DFT results

When an O atom (bonded to 2 Si at 1.63 to 1.64 Å with an angle of 149°; 1.6 Å from the defect's centre; 0.7 Å into the Si from the interface) at a Si dangling bond (backed by two Si and one O) (charge 0; spin moment 1 μB; 1.3 Å into the Si from the interface) in a stack of Si(001)–SiO2 interface is calculated with PBEsol ΔSCF on HSE06 geometries (remark: atoms' shifts narrowly missed their lab check; one small model of the interface), the initial-state part of the defect-induced O 1s BE shift (same atom, with vs. without the defect) is 0.09 eV and the final-state contribution to the O 1s core-level shift relative to the same atom without the defect is -0.18 eV. When the etch reaction CuI(s) + 2 PMe3(g) → CuI(PMe3)2(g) of CuI (bulk) in F-43m is calculated with r²SCAN+rVV10, the overall reaction energy per atom removed is -0.88 eV. We ran PBEsol on HSE06 geometries on Ga on Ge's site next to a vacancy of Ge in diamond-cubic Ge in Fd-3m (at the measured lattice, charge 0, spin 1/2, about Cs symmetry, nucleus: Ga with 3 Ge at 2.42 to 2.43 Å, part of the defect, 3.98 Å from the atom with the most spin) (remark: sensitive to the k-mesh; the isotropic part lacks core polarization) and found that its ⁶⁹Ga isotropic hyperfine coupling is 24.0 MHz and its axial hyperfine coupling constant b of ⁶⁹Ga (with A∥ = a + 2b) is -1.29 MHz. We ran optB88-vdW//rev-vdW-DF2 on the reaction MoO2(acac)2* → MoO(acac)2* + O* on Mo(110) precovered with 9.1 NH per nm² (1.75 nm² cell, acac: acetylacetonate) (remark: the same calculation in rev-vdW-DF2 missed its lab check on clean surfaces' barriers; the layer has a lower arrangement that the search missed; the barrier may be too high, as the path starts above the reactants' lowest state; the layer rearranges into a higher form than its reference, and a lower one may exist; it binds differently on the clean surface) and found that its difference in gas-referenced transition-state energy between the covered and clean surfaces (covered − clean) is 3.34 eV. When B atoms randomly occupying interstitial sites in ruthenium aluminide in Pm-3m (c = 2.8/100 per lattice site) is calculated with GGA-PBEsol, the shortest B–B distance is 3.63 Å, the minimum B–Al nearest-neighbor distance is 1.97 Å, the minimum B–Ru nearest-neighbor distance is 2.02 Å, the shortest Al–Al distance is 2.54 Å, the minimum Al–Ru nearest-neighbor distance is 2.38 Å and the shortest Ru–Ru distance is 2.85 Å. We ran r²SCAN+rVV10 on an O atom (in CH2O2; bonded to H and C) of reacted HCOOH (inserted into a surface Si-Si bond) on fluorine-passivated Si(100)-2×1 surface with a single F on every dimer atom (surface concentration Γ = 0.85 nm⁻²) (remark: other products may be lower) and found that its length of the O–H bond is 0.97 Å, its length of the O–C bond is 1.41 Å and its vertical distance above the highest heavy atom of the adsorbate-free surface is 0.2 Å. When the cleavage by aqueous HCl of the Hf–N bond in a HfF3-NHHf(OH)3 cluster modeling the oxidized surface of hafnium nitride (via initial addition of the incoming ligand to the metal, 1 M etchant as a preformed complex, 3 added explicit waters) is calculated with PBE0-D3(BJ)/SMD//B3LYP-D4 (remark: this method missed its lab check; the change with temperature is unreliable; the metal has fewer neighbors than in many solids, so may react far more easily than its film; the metal may hold too few waters; ωB97M-V's barriers on metals are below measured ones; forms with a further bridge, which can be much lower, were left out), the log10 of the reaction rate per bond in 1/s from the Eyring equation at 80 °C with the preassociated etchant complex at 1 M is 3.9. We ran HSE on interstitial C in bixbyite In2O3 in Ia-3 (charge +4) and found that its d_C–O (3 nearest O) is 1.28 Å, its stretching force constant between carbon and each of its 3 nearest oxygen atoms is 39.2 eV/Å², its d_NN(C–In) is 2.60 Å and its spring constant for stretching between carbon and the closest indium atom is 6.6 eV/Å². When the reaction HI* → H* + I* on Rh(111) precovered with 1.9 (MeCp) per nm² (A = 1.57 nm²) is calculated with r²SCAN+rVV10//rev-vdW-DF2 (remark: the same calculation in rev-vdW-DF2 missed its lab check on clean surfaces' barriers; any barrier to entering the layer is left out; the saddle is mainly another motion than the bond's breaking; the slab's lower magnetic state isn't used), the saddle-point energy with respect to the gaseous reactant is -0.77 eV. We ran LAK on r²SCAN geometries on a Ga atom (bonded to 5 O; 3.78 Å from the defect) at interstitial H (charge -1; as a hydroxyl; nearest metals Ga at 2.4 Å, Ga at 2.5 Å, Ga at 2.7 Å, Ga at 2.7 Å and Ga at 2.8 Å) in non-crystalline Ga2O3 (remark: such values missed their lab check; a learned potential made the glass; metals trap two of the electrons; the sign means little, as η is near 1) and found that its gallium-71 quadrupolar coupling C_Q is -22.0 MHz. When Al-site Ir (Ir(Al)) in sapphire (aluminium oxide) (charge -1, spin 1/2, about C1 symmetry, nucleus: O with 3 Al at 1.82 to 2.01 Å and 1 Ir at 2.08 Å, 2.08 Å from the atom with the most spin) is calculated with r²SCAN on HSE06 geometries, the ¹⁷O quadrupole coupling constant is 2.91 MHz and the Voronoi spin population of the atom is 0.006 electrons. When the Si-Si cleavage step of a-Si etching by aqueous HF2⁻ (modeled at SiH2-SiH2 in the ring cluster SiH2(SiH2)5) (associative pathway, 3 additional explicit waters, etchant concentration 1 mol/L) is calculated with ωB97M-V/C-PCM//B3LYP-D4 (remark: this method missed its lab check), the largest free energy barrier at 25 °C measured from the reactants or any preceding minimum is 107.2 kJ mol⁻¹ and the common logarithm of the transition-state theory (TST) rate per bond per second in 1 molar etchant at 25 °C is -6.0.